With HSE, we obtain for a substitutional platinum impurity at the zinc site in zinc-blende ZnTe a Pt–Te nearest-neighbour bond length for charge -2 of 2.57 Å and a distance of the Pt atom from the lattice site, charge -2 of 0.03 Å.